First-principles data

Li$_{4}$Al$_{3}$Si$_{3}$O$_{12}$Cl (No. 218) by DFT (r2SCAN) (remark: signs depend on the cell's orientation) → ionic Pockels coefficient r41 0.04 pm/V
CuAl$_{3}$As$_{2}$Se$_{2}$ (No. 115) by DFT (r2SCAN) (remark: signs depend on the cell's orientation) → ionic Pockels coefficient r51 0.04 pm/V, ionic Pockels coefficient r13 0.33 pm/V